Calculated properties

compound; symmetry; case; theory; remark; electron effective mass [mₑ]
Al5InPAs5; Pm; -; r²SCAN; -; 0.32
Cs2MnH6; Fm-3m; -; GGA-PBE; -; 3.54
Si3GeN4O2; P1; -; SCAN; -; 0.49
zinc cadmium tin oxide ZnCdSn2O6; Cm; -; PBE+D3; -; 0.16
rhombohedral MoS2; -; ultrathin sheet, 5 layers; DFT-LDA; -; 0.72
Sn2S3Se; Pm; ultrathin sheet, 3 layers; PBE+D3(BJ); -; 0.37
K2Na2H4Se3S; Cm; -; GGA-PBE; -; 0.34
platinum sulfide PtS2; P-3m1; ultrathin sheet, 4 layers; GGA-PBEsol; -; 0.37
TaNbAs2O10; P4mm; -; GGA-PBE; -; 0.51
lithium silver chloride LiAg3Cl4; C2/m; -; GGA-PBE; -; 0.31
Sn4Se3S5; Cm; -; PBE+D3(BJ); -; 0.44
Bi4S3Se3; C2/m; -; PBE+D3(BJ); doubtful: the gap is so narrow that the bands may be inverted; 0.15